Formula; Method; Magnetization M [μB per atom]
huntite-type CeSc3(BO3)4; r2SCAN meta-GGA; 0.05